According to r2SCAN+rVV10 with HSE06 band edges, Te on Hg's site in HgCd3Te4 in P-4m2 (in the growth that favours it most) (remark: further charges may be stable) has a defect formation energy E^f for a mid-gap Fermi level of 1.18 eV.
At the r2SCAN with HSE06 band edges level, Br on O's site in HfO2 in Pca21 (site 4a at 0.13 0.43 0.36, in the growth that favours it most) (remark: further charges may be stable) shows a formation energy E_f of the defect with charge +1 for a Fermi level at the top of the valence band of -0.49 eV.
At the HSE06 level, S_P-V_In in ZB InP (remark: S_P–v_In can rearrange into a lower defect; v_In can rearrange into a lower defect) shows a binding energy of the complex (S_P• + V_In′ → (S_P-V_In)×, energy released on pairing) of 0.95 eV, a binding energy of the complex (S_P• + V_In′′ → (S_P-V_In)′, energy released on pairing) of 1.19 eV and a binding energy of the complex (S_P• + V_In′′′ → (S_P-V_In)′′, energy released on pairing) of 1.41 eV.
At the r2SCAN with HSE06 band edges level, the point defect O_As in Al2 As3 Ga1 in Cc, #9 (at (0.37, 0.25, 0.63), Wyckoff 4a) (remark: further charges may be stable) shows a transition level ε(+1/−1) measured from the VBM of 1.19 eV and a transition level ε(+1/−1) measured down from the CBM of 0.89 eV.
At the r²SCAN level, the (2 1 0) facet of B2 Ru5 Ta3 in P4/mbm, #127 (top layer Ru2B2, then Ru and, on the other side, top layer Ta, then Ta and TaRu3) shows an average surface energy of 3.25 J/m² and a mean direction-averaged surface stress (tensile positive) of 2.1 N/m.
According to r2SCAN+rVV10 with HSE06 band edges, Bi vacancy in rhombohedral BiI3 in R-3 (in equilibrium with the phases into which the crystal would decompose) has a defect formation energy E^f for a mid-gap Fermi level of 2.53 eV.
According to r2SCAN+rVV10, the (10-11) surface of YbMg2Bi2 in P-3m1 (ending in Mg over Bi) has a Mg surface-atom displacement along the outward normal, referenced to the slab center of -0.34 angstrom.
According to r2SCAN with HSE06 band edges, Si vacancy in Na5Pr4Si4O16F in I-4 (in the growth that favours it most) has a defect formation energy E^f for a mid-gap Fermi level of 3.31 eV.
According to r2SCAN with HSE06 band edges, the point defect Al_i in CuAu-ordered Ga0.5Al0.5As in P-4m2, #115 (remark: further charges may be stable) has a number of unpaired electrons in the +3 charge state of 0.00, a number of unpaired electrons in the +2 charge state of 1 and a number of unpaired electrons in the +1 charge state of 0.00.
According to HSE06, the point defect V_Mg in Mg2 S1 Se2 Zn1 in Cmc21, #36 has a transition level ε(+2/0) measured from the VBM of 1.03 eV, a transition level ε(+2/0) measured down from the CBM of 2.51 eV, an acceptor ionization energy (0/−1) of 1.21 eV, a transition level ε(0/−1) measured down from the CBM of 2.32 eV, a transition level ε(−1/−2) measured from the VBM of 1.48 eV and a transition level ε(−1/−2) measured down from the CBM of 2.05 eV.
At the r²SCAN level, the (210) surface of TiCuSi in Pnma (ending in Si over Ti) shows a directionally averaged tensile surface stress of 2.4 N/m.
At the r2SCAN with HSE06 band edges level, the point defect V_O in Ag2 Ga1 In1 O4 in P-3m1, #164 (2d site (1/3, 2/3, 0.42), chemical potentials fixed by the decomposition products) (remark: further charges may be stable) shows a formation energy E_f of the defect with charge +1 for a Fermi level at the top of the valence band of 1.77 eV and a formation energy E_f of the defect with charge 0 for a Fermi level at the top of the valence band of 3.04 eV.
According to r²SCAN, the (0 1 0) facet of Ba1 O4 Ru1 in P21/c, #14 (top layer half a plane of O, then O, BaRuO, O, O, BaRuO, O, 2 O and O, from the bulk band edges) has an ionization potential of 5.21 eV.
According to r2SCAN with HSE06 band edges, F on S's site in GeS2 in I-42d has a transition level ε(+1/0) measured from the VBM of 1.81 eV, a donor ionization energy (+1/0) of 1.89 eV, an acceptor ionization energy (0/−1) of 1.98 eV and a transition level ε(0/−1) measured down from the CBM of 1.72 eV.
According to r²SCAN, Ba1 O16 V8 in P-1, #2 has a V/N of 11.4 A^3/atom.
At the HSE06 level, Cu_Ga-Mg_Ga in zincblende GaAs in F-43m, #216 shows a transition level ε(−1/−2) measured from the VBM of 0.34 eV, a transition level ε(−1/−2) measured down from the CBM of 1.01 eV, a transition level ε(−2/−3) measured from the VBM of 0.94 eV and a transition level ε(−2/−3) measured down from the CBM of 0.41 eV.